Ba$_{2}$GeBi$_{5}$ (I4mm, tetragonal), neutral missing germanium atom, periodic cell with 32 atoms / DFT-r2SCAN / mean outward relaxation of the nearest neighbours around the defect: -0.073 Å
MgZn$_{5}$S$_{3}$Se$_{3}$ (Cm, monoclinic), neutral missing selenium atom (site 1 of 3), periodic cell with 36 atoms / DFT-HSE06 / mean outward relaxation of the nearest neighbours around the defect: -0.231 Å / maximum host-atom displacement: 0.615 Å